Simulation summary

At the PBEsol+D3 level, Ag2SrGeS3Se in P21 (remark: doubtful: it includes the strain energy of another functional's geometry) shows a formation enthalpy of -0.86 eV atom⁻¹.
At the LDA level, Pt4Ti3Mg in R-3m shows a near-Fermi-level density of states (DOS, window half-width ≈ 0.2 eV) of 0.878 states/eV per atom.
At the HSEsol+SOC level, Co3GaC in Pm-3m shows a calculated energy gap of 0.00 eV.
At the MS2 level, MgC2 in P42/mnm (-0.8% biaxial strain in the (001) plane) shows a median energy of optical transitions of 6.932 eV, an E_strained − E_unstrained of 1.439 meV per atom and an average in-plane stress (tensile positive) of -2.066 GPa.
According to HSE06, Ta2NiCo6Si2 in P3m1 has a calculated energy gap of 0.00 eV.
According to optB88-vdW, V2NbGe6 in C222 has a calculated energy gap of 0.00 eV.
According to EAM (force field), Mg2NiCu3 in R-3m has a V/N of 15.1 A^3/atom.
According to r2SCAN, Sn4CuPd2 in R-3m (+3% equibiaxial strain in (11-20)) has a near-Fermi-level density of states (DOS, window half-width ≈ 0.2 eV) of 0.367 states/eV per atom, an E_strained − E_unstrained of 11.94 meV per atom and an average in-plane stress (tensile positive) of 2.837 GPa.
According to PBEsol, Pt4CoCu5 in C2/m has a formation enthalpy of -0.08 eV atom⁻¹.
According to LDA, IrMnMoGe in F-43m (remark: without LO-TO splitting) has a highest optical phonon frequency at Γ of 242 1/cm.
At the SevenNet-l3i5 (machine-learned potential) level, PtCo in P-3m1 (+0.5% equibiaxial strain in (0001)) (remark: doubtful: it relaxed to a cell whose proportions differ from the given one's by over 8%) shows an E_strained − E_unstrained of 1.196 meV per atom and an average in-plane stress (tensile positive) of 2.678 GPa.
According to r2SCAN, MnLaSiN in P4/nmm (spin polarisation off) has a V/N of 15.4 A^3/atom.
According to ωB97X, ordered Cd0.5Hg0.5S in R3m has a calculated direct band gap of 5.432 eV.
According to MS-PBEl, B2 PdAl in Pm-3m (+1.6% biaxial strain in the (001) plane, other dimensions held) has a calculated energy gap of 0.00 eV.
According to HLE17, Mg2HgZnSe4 in R3m has an orientationally averaged effective hole mass (harmonic average) of 0.436 m_0.
According to HSE12, double perovskite RuLuBa2O6 (input cell with Fm-3m symmetry) has a magnetic moment of 0.30 μB per atom.
According to r2SCAN, Al4Pt3Ru in P4/mmm has an elastic constant C33 of 240.7 GPa, an elastic constant C44 of 102.2 GPa, a Poisson's ratio from the Hill-averaged bulk and shear moduli of 0.338, a polycrystalline longitudinal sound velocity of 5.169 km/s, a polycrystalline transverse sound velocity of 2.559 km/s and a Debye temperature (elastic) of 354.7 K.
At the PBEsol level, FeSrBaSbO6 in F-43m shows a maximum local spin moment of 3.764 Bohr magnetons.
At the rev-vdW-DF2+U level, Cs2CrClBr5 in I4mm (-1.2% biaxial strain in the (001) plane) shows a magnetic moment of 0.30 μB per atom.
According to TM, CuTlF3 in Pm-3m has a calculated energy gap of 0.00 eV.
According to LDA, Ga2In2B2AsSb5 in Pmm2 (at 1.5 GPa) has a near-Fermi-level density of states (DOS, window half-width ≈ 0.4 eV) of 0.054 states/eV per atom.
According to PBEsol+DMFT, Co2Mg2Ge in P4/mbm has a max. long-lived d moment (PM state) of 0.182 Bohr magnetons, a largest instantaneous d-shell magnetic moment of 1.338 Bohr magnetons and an effective mass enhancement of 1.397.
According to PBEsol, BiLiCa in P4/nmm has a bulk modulus of 35 GPa.
At the SevenNet-l3i5+D3(BJ) (machine-learned potential) level, TiAlNaSe4 in I-4 (remark: without LO-TO splitting) shows a highest optical phonon frequency at Γ of 363 1/cm.
According to r2SCAN+D3(BJ), Re3S4Te2 in P3m1 has a crystal density of 8.376 g/cm³, a ⟨dNN⟩ of 2.494 angstrom, an a of 3.321 angstrom, a cell length c of 19.55 angstrom and a ⟨dNN⟩ (Re site, 6-fold coordination) of 2.495 angstrom.
At the WC level, ScF3 in P63/mmc shows an orientationally averaged effective hole mass (harmonic average) of 2.140 m_0.
At the PBEsol+SOC level, Ni2AlB2 in Cmmm shows a near-Fermi-level density of states (DOS, window half-width ≈ 0.2 eV) of 0.243 states/eV per atom.
At the LDA level, Li3BrI2 in Imm2 (remark: doubtful: it includes the strain energy of another functional's geometry) shows a formation enthalpy of -1.59 eV atom⁻¹.
According to r2SCAN, GaKSe2 in I-42d (lattice fixed to that of KInSe2) has a me* of 0.34 m_0.
At the PBEsol level, Sr2Ba2SiGeS8 in Pm shows a me* of 0.75 m_0.
According to mBEEF, Al5Sc4Mg in P4/mmm (+1.5% equibiaxial strain in (001)) has a near-Fermi-level density of states (DOS, window half-width ≈ 0.2 eV) of 0.482 states/eV per atom.
According to HSE06+D3(BJ), 1T-NbS2 in P-3m1 (+2.4% uniaxial strain along [1-100]) has a near-Fermi-level density of states (DOS, window half-width ≈ 0.2 eV) of 0.477 states/eV per atom and a Fermi-surface average of vF of 5.857 10⁵ m/s.